Simulation summary

PtSnSe4 (#12) by rev-vdW-DF2 → strong-absorption onset (α = 10 μm⁻¹) 1.153 eV, 589 nm reflectivity 47.56 %, refractive index n (λ = 589 nm) 4.064, 589 nm extinction coefficient 2.314, refractive index n (λ = 193 nm) 1.550, 193 nm extinction coefficient 2.339
In3AsS3 (Cm) by v2-sregTM → strong-absorption onset (α = 10 μm⁻¹) 2.464 eV, 589 nm reflectivity 24.67 %, refractive index n (λ = 589 nm) 2.942, 589 nm extinction coefficient 0.288, refractive index n (λ = 193 nm) 1.616, 193 nm extinction coefficient 1.885
SnRaLiNaS4 (#82), on the lattice of NaLiRaSnSe4 by r²SCAN → strong-absorption onset (α = 10 μm⁻¹) 3.428 eV, 589 nm reflectivity 14.87 %, refractive index n (λ = 589 nm) 2.255, 589 nm extinction coefficient 0.000, refractive index n (λ = 193 nm) 2.001, 193 nm extinction coefficient 1.355
CdSnP2 (P-4m2) by mTASK → strong-absorption onset (α = 10 μm⁻¹) 2.084 eV, 589 nm reflectivity 28.30 %, refractive index n (λ = 589 nm) 3.191, 589 nm extinction coefficient 0.489, refractive index n (λ = 193 nm) 2.081, 193 nm extinction coefficient 2.193; vs measured: CdSnP2 (chalcopyrite, I-42d): refractive index 3.1 (at 1600 nm)